DFT results

* CdZn₂S₂Se (space group #119), neutral Cd vacancy (V_{Cd}), 30-atom host supercell: r2SCAN avg. 1NN radial relaxation around the defect (+ outward, − inward) -0.125 angstrom, maximum host-atom displacement 0.142 angstrom
* In5GaPAs5 (space group P3m1), neutral As vacancy (site 5 of 5), 36-atom cell: r2SCAN avg. 1NN radial relaxation around the defect (+ outward, − inward) -0.318 angstrom, maximum host-atom displacement 0.366 angstrom
* InGa₅N₆ (space group #8), neutral N vacancy (V_{N}) (site 2 of 6), 36-atom host supercell: PBEsol avg. 1NN radial relaxation around the defect (+ outward, − inward) -0.009 angstrom, maximum host-atom displacement 0.063 angstrom
* ordered Ba₀.₅Sr₀.₅Rh₂Ge₂ (space group #12), neutral Ge vacancy (V_{Ge}) (site 1 of 2), 30-atom host supercell: PBEsol avg. 1NN radial relaxation around the defect (+ outward, − inward) 0.018 angstrom, maximum host-atom displacement 0.128 angstrom
* Nb₃C₂I (space group #164), neutral antisite I on the Nb sublattice (I_{Nb}) (6-fold site), 24-atom host supercell: PBEsol avg. 1NN radial relaxation around the defect (+ outward, − inward) 0.004 angstrom, maximum host-atom displacement 0.090 angstrom
* ordered PtS₀.₅Te₀.₅, neutral Te vacancy (V_{Te}) in a sheet, 36-atom host supercell: LDA (remark: doubtful: a reported test of magnetic order or of stability may not show what is said of it) avg. 1NN radial relaxation around the defect (+ outward, − inward) -0.038 angstrom, maximum host-atom displacement 0.877 angstrom
* ordered AlP₀.₆As₀.₄ (space group #119), neutral antisite Al on the P sublattice (Al_{P}) (site 1 of 2), 50-atom host supercell: r2SCAN avg. 1NN radial relaxation around the defect (+ outward, − inward) 0.170 angstrom, maximum host-atom displacement 0.204 angstrom
* ordered MgS₀.₅Se₀.₅ (space group #115), neutral Mg vacancy (V_{Mg}), 32-atom host supercell: PBE avg. 1NN radial relaxation around the defect (+ outward, − inward) 0.033 angstrom, maximum host-atom displacement 0.142 angstrom
* LaAlH6 (space group R-3m), neutral La vacancy, 64-atom cell: PBEsol avg. 1NN radial relaxation around the defect (+ outward, − inward) 0.052 angstrom, maximum host-atom displacement 0.137 angstrom
* InPS₄ (space group #82), neutral antisite In on the P sublattice (In_{P}), 30-atom host supercell: PBEsol avg. 1NN radial relaxation around the defect (+ outward, − inward) 0.393 angstrom, maximum host-atom displacement 0.449 angstrom
* W₃S₄Se₂ (space group #156), neutral antisite Se on the S sublattice (Se_{S}) (site 4 of 4), 36-atom host supercell: PBE+D3(BJ) avg. 1NN radial relaxation around the defect (+ outward, − inward) 0.029 angstrom, maximum host-atom displacement 0.032 angstrom
* HfMoCN (space group #156), neutral C vacancy (V_{C}), 36-atom host supercell: PBE avg. 1NN radial relaxation around the defect (+ outward, − inward) 0.015 angstrom, maximum host-atom displacement 0.144 angstrom